Be<sub>2</sub>Ge<sub>3</sub>O<sub>8</sub> in Pmn2<sub>1</sub>; r²SCAN, from the elastic constants; longitudinal sound speed of a polycrystal 8.68 km/s; shear sound speed of a polycrystal 5.02 km/s; Debye temperature from the elastic constants 792 K
BaCd<sub>2</sub>Sb<sub>2</sub> in Pnma; r²SCAN, from the elastic constants; longitudinal sound speed of a polycrystal 3.13 km/s; shear sound speed of a polycrystal 1.68 km/s; Debye temperature from the elastic constants 175 K